Simulation summary

When Be2 Li1 Na1 P2 (P-3m1) is calculated with DFT (r2SCAN), the elastic stiffness c13 is 11.46 GPa, the elastic stiffness c33 is 61.23 GPa, the elastic stiffness c44 is 24.15 GPa, the Poisson's ratio (Voigt–Reuss–Hill average) is 0.188, the longitudinal wave speed c_L in a polycrystal is 7.677 km s⁻¹ and the isotropic aggregate V_S is 4.759 km s⁻¹. We ran optPBE-vdW on Ge2 Pb1 Si5 (R3m) and found that its volume is 23.7 Å³/atom. We ran DFT-PBEsol on Br2 Cl1 In1 Sr1 (P21/m) (biaxial ε_∥ = -2.4%, (001) plane) and found that its volume is 31.6 Å³/atom. We ran vdW-DF3-opt1 on Al1 Cu2 Pt1 (P4/mmm) (cell parameters taken from NiCu2Al) and found that its density of states N(E) averaged over approximately E_F ± 0.2 eV is 0.371 states/eV per atom and its average band velocity magnitude at E_F is 6.570 10⁵ m/s. We ran MACE-MPA-0 (machine-learned potential) on LaAgSb (I41md) and found that its formation enthalpy is -0.73 eV/atom. When Hf1 K1 O3 (C2/m) is calculated with hybrid DFT (HSE06), the lattice constant a is 11.06 Å, the lattice parameter b is 4.116 Å, the unit-cell edge length c is 7.209 Å, the density ρ is 6.185 g/cc, the mean distance to the closest neighbouring atom is 2.028 Å and the lattice angle β of the conventional cell is 119.7 deg. When Ag2 Au1 Co1 (R3m) is calculated with hybrid DFT (HSE06), the theoretical E_g is 0.00 eV. When Ca5Se4Te (I4/m) (-3% biaxial strain in the (001) plane) is calculated with hybrid DFT (HSE06), the theoretical lowest direct bandgap is 3.257 eV. We ran DFT-PBEsol on Hf2 Si6 Ti1 (C222) and found that its lowest ω_opt(Γ) (< 0 if imaginary) is 107.3 cm⁻¹, its electron-phonon coupling strength λ is 0.379 and its electron mean free path (EMFP) at 300 K is 8.453 nm. We ran HISS on Ir1 Mg4 Rh1 Sn2 (P-6m2) and found that its density of states N(E) averaged over approximately E_F ± 0.2 eV is 0.304 states/eV per atom. When AgSb (Amm2) is calculated with DFT (r2SCAN), the formation enthalpy is 0.23 eV/atom. When HfNbC (R3m) is calculated with hybrid DFT (HSE06) (remark: without LO-TO splitting), the highest Γ-point phonon frequency is 647 cm⁻¹. We ran PET-OMAD-S (machine-learned potential) on C3 Ti2 V1 (P-3m1) and found that its lowest ω_opt(Γ) (< 0 if imaginary) is 195.2 cm⁻¹. We ran DFT (LDA) on BaMgO2 (P4/nmm) (remark: doubtful: it includes the strain energy of another functional's geometry) and found that its formation enthalpy is -3.01 eV/atom. We ran DFT (r2SCAN) on Ag1 Cd2 Ga1 Te4 (I-42m) ((001) plane strained biaxially by +1%, remaining dimensions unchanged) and found that its lowest ω_opt(Γ) (< 0 if imaginary) is 34.08 cm⁻¹. When Hf1 N1 Pt1 Zr1 (P-6m2) is calculated with DFT (r2SCAN), the theoretical E_g is 0.00 eV.